DFT results

Crystal  Symmetry  Method  Static dielectric constant κ
RbAuSe  Cmcm  r²SCAN and r²SCAN+rVV10  7
Cu3Mo2O10  P21/c  r²SCAN and HSE06  18
BaPdF4  I4/mcm  DFT-r2SCAN  6
MgMn5O7F  R3m  r²SCAN+U and HSE06  11
strontium scandium ruthenium oxide Sr2ScRuO6  C2/m, no. 12  r²SCAN and HSE06  27
CuSrSbOSe2  P21/m, no. 11  DFT-r2SCAN  44
zinc indium aluminum selenide ZnInAlSe4  I-4, no. 82  r²SCAN and r²SCAN+rVV10  9
In3AsS3  Cm, no. 8  r²SCAN and r²SCAN+rVV10  13